Calculated properties

- Zr2CN in C2/c: LDA (VWN) electronic DOS in a window of about ±0.4 eV centered on the Fermi energy 0.264 states/eV per atom
- Ga3SbAs2 in Imm2: PBEsol bulk modulus 62 GPa
- KCs in Pm-3m, -2% equibiaxial strain in (001): PBEsol volume 88.6 Å³/atom
- SnMgO2 in P21/m, -1% [010] uniaxial strain: PBEsol volume 15.8 Å³/atom
- MnP-type PdGe, -1.5% [001] uniaxial strain: PBE maximum distance from Ge to its first-shell neighbors 2.999 Å, average Poisson strain 0.621 %
- MoKAsCl2 in P-6m2: PBE volume 27.6 Å³/atom
- Ge3Si2 in R3m, -2.4% equibiaxial strain in (0001): PBE elastic strain energy 15.37 meV atom⁻¹, average of the two in-plane principal stresses (tension taken as positive) -4.693 GPa
- Ga3Ir2Gd in Cmcm: PBE+U formation energy per atom -0.62 eV per atom